DFT results

adsorbate-free Co(0001), surface Co atom (bonded to H and 9 Co, and to B of the adsorbate; 0.1 Å above the adsorbate-free surface's top heavy atom; one of 2 alike) beside the adsorbed product of the step B2H6 → H* + B2H5* (B2H6 dissociates at its B-H bond), areal coverage of 1.19 per square nanometer / PBEsol ΔSCF on r2SCAN+rVV10 geometries (remark: its lab check passed, but had no case like this; the product may have lower forms; about the mean of a spin-split line) / Co 2p3/2 BE shift from the substrate signal: -0.13 eV
amorphous multicomponent oxide with In, Ga and Zn cations in a mole ratio of 5:1:6, O atom (bonded to 1 In and 3 Zn; to 2 In and 2 Zn without the defect; 2.39 Å from the defect) at an O vacancy (charge +2; the missing O was bonded to 4 Zn; nearest metals Zn at 2.0 Å, Zn at 2.1 Å, Zn at 2.1 Å, Zn at 2.3 Å and Ga at 3.3 Å) / r2SCAN (remark: such values missed their lab check; a learned potential made the glass) / ¹⁷O quadrupole coupling constant (C_Q): -1.88 MHz / electric field gradient asymmetry parameter: 0.53
Cl interstitial defect in a low-density amorphous InGaZnO4 network (4.75 g cm⁻³), at a site where it is a chloride anion at net charge -1, Cl bound to Zn neighbors at 2.31 and 2.41 Å, electron chemical potential at the CBM, μ_Cl = ½μ(Cl2) / HSE06 (remark: a learned potential made the glass; not checked against measurements; one site in one model) / energy required to form the defect in charge state -1: -2.12 eV
aluminum nitride (AlN), Ti_Al–Sc_Al complex, charge -1, spin 1, about Cs symmetry, nucleus: Sc with 4 N at 2.05 to 2.09 Å, part of the defect, 2.85 Å from the atom with the most spin / r2SCAN on HSE06 geometries (remark: transition-metal guests' couplings missed their lab check; the orbital term is left out, and may be large) / isotropic component of the ⁴⁵Sc hyperfine interaction: -1.62 MHz / (A∥ − a_iso)/2 for the ⁴⁵Sc nucleus: 4.63 MHz
isolated Au(ads) at step B (triangular microfacet) of Ir(111) / transition-state theory on RPBE with r2SCAN+rVV10's prefactor (remark: the same calculation in r2SCAN+rVV10 missed its lab check on barriers) / hopping rate per path for step descent at 25 °C: 7.8e+08 s⁻¹ / hopping rate per path for step descent at 100 °C: 3.4e+09 s⁻¹ / hopping rate per path for step descent at 250 °C: 1.8e+10 s⁻¹ / hopping rate per path for step descent at 400 °C: 4.7e+10 s⁻¹
reaction Rh(Me-amd)(CO)2* + O* → Rh(CO)2* + CH3NC(CH3)(O)NCH3* on Rh(111) precovered with 10.2 O per nm², 1.57 nm² cell, Me-amd: N,N'-dimethylacetamidinate / optB88-vdW//rev-vdW-DF2 (remark: the same calculation in rev-vdW-DF2 missed its lab check on clean surfaces' barriers; the barrier may be too high, as the path starts above the reactants' lowest state; DFT didn't follow the whole path) / E_act vs. separately adsorbed reactants: 4.60 eV
corundum (aluminum oxide), Hf_Al–Cl_O complex, charge +1, spin 1/2, about C1 symmetry, nucleus: O with 3 Al at 1.85 to 2.05 Å and 1 Hf at 2.18 Å, 2.18 Å from the atom with the most spin / HSE06 / ¹⁷O principal hyperfine coupling constant (smallest in magnitude): -0.27 MHz / oxygen-17 hyperfine interaction tensor eigenvalue with the middle absolute value: 0.54 MHz / ¹⁷O principal hyperfine coupling constant (largest in magnitude): -11.4 MHz / core-polarisation term of the isotropic ¹⁷O HFCC: 1.69 MHz
copper (Cu) (Fm-3m), substitutional-interstitial Ni-H pair (Ni on the Cu site), supercell of 108 sites, pair distance 3.99 Å, 1 shared host neighbour, H with 6 neighbouring Cu / PBEsol on rescaled r2SCAN geometries (remark: not checked against measurements) / binding energy (positive for attraction): 0.007 eV
bare (100) face of Si0.5Ge0.5 reconstructed into a p(2×2) pattern of tilted dimers, one impact of a neutral 50 eV Ar atom, incident along the normal, aimed at a point 0.1 Å from the highest atom, which is Ge, on a line that passes 0.09 Å from Ge at the top and 1.84 Å from Ge 1.7 Å below the top, slab at 0 K, depths below the host's highest atom, negative above it / r2SCAN molecular dynamics (remark: one trajectory, not a mean) / PE gain (t = 0.8 fs): 0.00 eV / PE gain (t = 5 fs): 0.13 eV / PE gain (t = 9.2 fs): 0.92 eV / PE gain (t = 13.5 fs): 4.49 eV / PE gain (t = 18.2 fs): 25.26 eV / PE gain (t = 19.3 fs): 31.35 eV
ZrO2:Ga,V (3.12 and 3.12 cat%, respectively) in the monoclinic P21/c phase, fully relaxed Zr30GaVO64 supercell, one special quasi-random structure / PBEsol / mean static k value at fixed strain: 21.8 / lowest principal clamped static permittivity ε^S: 17.8 / ε2^S (static, ε1^S ≤ ε2^S ≤ ε3^S, principal values): 22.7 / highest principal static relative permittivity at constant strain: 24.9
silicon (Si), Li_i–Pt_Si complex, charge -1, Cs symmetry, local vibrational mode: the only one, mainly a stretch of Si-Li / RPBE at r2SCAN's lattice (remark: the ground state's spin is unsure) / harmonic mode frequency ω (64-site supercell, Brillouin zone sampled at one point): 531 1/cm
adsorbate-free W(110), C atom (in CH3; bonded to 3 H, and to 3 W of the surface) of the adsorbed product of the step AlMe2(OiPr) → AlMe(OiPr)* + Me*, areal coverage of 0.88 per square nanometer / RPBE ΔSCF on r2SCAN+rVV10 geometries (remark: its lab check passed, but had no case like this; the product may have lower forms) / C 1s core-level binding energy (CLBE, Fermi-level reference, aligned to one measured peak): 284.54 eV
Al(C2H5)2F adsorbed on the Al-terminated NiAl(100) surface / RPBE//rev-vdW-DF2 (remark: the same calculation in rev-vdW-DF2 missed its lab check on binding energies; some starts fell apart, so it may be short-lived) / Gibbs adsorption energy within the harmonic approximation at 200 °C and 10 Pa: 0.34 eV / Gibbs adsorption energy within the harmonic approximation at 300 °C and 10 Pa: 0.63 eV / Gibbs adsorption energy within the harmonic approximation at 400 °C and 10 Pa: 0.92 eV
Ru-Al compound Ru2Al3 (I4/mmm), point defect Bi_Ru / r2SCAN (remark: not checked against measurements) / Bi impurity formation energy, referenced to bulk Bi and bulk Ru: 4.53 eV
initially bare Mo(100), then modified (added F: 15.2 per nm²), recoil ejection of F from the surface, kick along the outward normal to the F atom, which has 2 F-Mo bonds to the surface and is outermost, 0.79 nm² cell at 0 K, one trajectory after a recoil of 4.841 eV / r2SCAN molecular dynamics / peak restoring force on F: 3.14 eV/Å / displacement of F along the outward surface normal at the maximum restoring force: 0.62 Å / ejection angle from the surface normal as the F clears the surface: 4 deg / lateral kinetic energy of the F atom as it clears the surface: 0.00 eV / slab kinetic energy as the F atom clears the surface: 0.14 eV / displacement of the most displaced slab atom as the fluorine atom clears the surface: 0.20 Å
(101) surface of α-cristobalite SiO2 with 4.9 Q³ silanols/nm², band of the bend of OH bonded to Si (the higher in wavenumber of 2 such; one mode per cell) at the reacting site before the step Hf-O-H* + SiMe3(NMe2) → Hf-O-SiMe3* + HNMe2 (earlier: HfCl4 binds at O-H and loses Cl as HCl, then H2O replaces the grafted group's Cl with OH, releasing HCl (three times)), cell covering 1.6 square nanometres / PBEsol (remark: not checked against measurements; rough, from few k-points) / per-cell infrared absorption intensity summed over x and y in the surface plane: 47 km/mol